crystal	symmetry	theory	average volume per atom [Å³/atom]
PtIr₂	P-3m1, trigonal	DFT (LDA)	14.1